When RuMo₄V₅ (P4/mmm) is calculated with DFT (r2SCAN), the width of hyperbolic range is 0.00 eV and the mean interband ε2 from 800 to 2500 nm is 48. When Ti₂Ge (P6̄2m) is calculated with DFT (r2SCAN), the width of hyperbolic range is 0.00 eV and the mean interband ε2 from 800 to 2500 nm is 34. We ran r²SCAN+rVV10 on TaP₂Se₆ (R3) and found that its width of hyperbolic range is 0.00 eV and its mean interband ε2 from 800 to 2500 nm is 7.2. We ran DFT (r2SCAN) on Ir₁₂Hf₃Sc (P4/mmm) and found that its width of hyperbolic range is 0.00 eV and its mean interband ε2 from 800 to 2500 nm is 40. We ran DFT (r2SCAN) on Al₂Ag₉Sr₃ (Immm) and found that its width of hyperbolic range is 0.00 eV and its mean interband ε2 from 800 to 2500 nm is 48. We ran DFT (r2SCAN) on Ag₅Pt₂La₄ (P2/m) and found that its width of hyperbolic range is 0.00 eV and its mean interband ε2 from 800 to 2500 nm is 37. We ran DFT (r2SCAN) on InZr₅Sb₂ (I4/mcm) and found that its width of hyperbolic range is 0.00 eV and its mean interband ε2 from 800 to 2500 nm is 35. We ran DFT (r2SCAN) on HoB₄ (P4/mbm) and found that its width of hyperbolic range is 0.00 eV and its mean interband ε2 from 800 to 2500 nm is 29. When Mg₂Y₃La (P4/mmm) is calculated with DFT (r2SCAN), the width of hyperbolic range is 0.00 eV and the mean interband ε2 from 800 to 2500 nm is 36. When SnNi₄Ca₂Sb₃ (P4̄m2) is calculated with DFT (r2SCAN), the width of hyperbolic range is 0.00 eV and the mean interband ε2 from 800 to 2500 nm is 24. We ran DFT (r2SCAN) on Pt₂Rh₃Mo₄ (C2/m) and found that its width of hyperbolic range is 0.00 eV and its mean interband ε2 from 800 to 2500 nm is 74. When SrPt2Al (R-3m) is calculated with DFT (r2SCAN), the width of hyperbolic range is 0.00 eV and the mean interband ε2 from 800 to 2500 nm is 38. When YPdPtAl (P63mc) is calculated with DFT (r2SCAN), the width of hyperbolic range is 0.00 eV and the mean interband ε2 from 800 to 2500 nm is 39. We ran DFT (r2SCAN) on AlGaPt₄Sc₂ (P4/mmm) and found that its width of hyperbolic range is 0.00 eV and its mean interband ε2 from 800 to 2500 nm is 39. When HfTaB4 (Immm) is calculated with DFT (r2SCAN), the width of hyperbolic range is 0.00 eV and the mean interband ε2 from 800 to 2500 nm is 29. When Sn₂Pd₄SrBa (P6̄m2) is calculated with DFT (r2SCAN), the width of hyperbolic range is 0.55 eV and the mean interband ε2 from 800 to 2500 nm is 7.5. We ran DFT (r2SCAN) on CaCo2Ga5 (Immm) and found that its width of hyperbolic range is 0.00 eV and its mean interband ε2 from 800 to 2500 nm is 36. When Mo₂V (Cmcm) is calculated with DFT (r2SCAN), the width of hyperbolic range is 0.00 eV and the mean interband ε2 from 800 to 2500 nm is 40. When GaAgSr₂ (P2₁/m) is calculated with DFT (r2SCAN), the width of hyperbolic range is 0.00 eV and the mean interband ε2 from 800 to 2500 nm is 33. When Pt₂MgCa₂ (Immm) is calculated with DFT (r2SCAN), the width of hyperbolic range is 0.00 eV and the mean interband ε2 from 800 to 2500 nm is 18. When Ga₂Pt₇Ca₃ (R3̄m) is calculated with DFT (r2SCAN), the width of hyperbolic range is 0.00 eV and the mean interband ε2 from 800 to 2500 nm is 49. We ran DFT (r2SCAN) on Ca2TiNbN4 (P2/m) and found that its width of hyperbolic range is 0.00 eV and its mean interband ε2 from 800 to 2500 nm is 0.73. When Y₆As₂P₃Se (C2/m) is calculated with DFT (r2SCAN), the width of hyperbolic range is 0.00 eV and the mean interband ε2 from 800 to 2500 nm is 0.55. We ran r²SCAN+rVV10 on Hf₃In₂Se₆ (C2/m) and found that its width of hyperbolic range is 0.45 eV and its mean interband ε2 from 800 to 2500 nm is 3.4. We ran DFT (r2SCAN) on MoW₅V₄ (C2/m) and found that its width of hyperbolic range is 0.00 eV and its mean interband ε2 from 800 to 2500 nm is 37. We ran DFT (r2SCAN) on AlB2-type ThSi₂ and found that its width of hyperbolic range is 0.00 eV and its mean interband ε2 from 800 to 2500 nm is 65. We ran DFT (r2SCAN) on InSr₂Ge (Amm2) and found that its width of hyperbolic range is 0.42 eV and its mean interband ε2 from 800 to 2500 nm is 8.6. We ran DFT (r2SCAN) on Ga₂InMg₈ (P1̄) and found that its width of hyperbolic range is 0.00 eV and its mean interband ε2 from 800 to 2500 nm is 77. We ran DFT (r2SCAN) on SnAuPtPd (I4̄m2) and found that its width of hyperbolic range is 0.00 eV and its mean interband ε2 from 800 to 2500 nm is 20. We ran DFT (r2SCAN) on GaAu₂Ca (P6₃/mmc) and found that its width of hyperbolic range is 0.00 eV and its mean interband ε2 from 800 to 2500 nm is 43. We ran DFT (r2SCAN) on La2InGa4Al3 (P-4m2) and found that its width of hyperbolic range is 0.00 eV and its mean interband ε2 from 800 to 2500 nm is 53. When Zr3Pd2Zn (P4/mmm) is calculated with DFT (r2SCAN), the width of hyperbolic range is 0.00 eV and the mean interband ε2 from 800 to 2500 nm is 46.